DFT results

1. 4H-SiC, nearest-neighbor As_Si–V_Si pair, h and k Si sites, moment 3 μB for q = 0 and 2 μB for q = -1, metastable structure for q = -1: r2SCAN (remark: the same atoms are lower as another defect; the spin is unsure; such values missed their lab check) emission bandwidth at 0 K for electron capture by a center of charge 0 0.32 eV, free-to-bound emission linewidth at 0 K (hole capture in charge state -1) 0.34 eV
2. monoclinic HfO2 (P21/c, No. 14), nearest-neighbor Sc_Hf–V_O pair, oxygen site having 3 hafnium neighbours, mean distance 2.08 Å, excess of spin-up over spin-down worth 1 μB at charge 0 and 0 μB at charge -1, charge -1 relaxed to a metastable form: DD-r2SCAN (remark: the host also self-traps holes; such values missed their lab check) free-to-bound emission linewidth at 0 K (hole capture in charge state -1) 0.50 eV
3. wurtzite GaN, nearest-neighbor Ge_Ga–V_Ga pair, overall spin moment 1 μB when the defect charge is -1, 0 μB when it is -2: HSE06 (remark: such values missed their lab check) emission bandwidth at 0 K for electron capture by a center of charge -1 0.44 eV, free-to-bound emission linewidth at 0 K (hole capture in charge state -2) 0.36 eV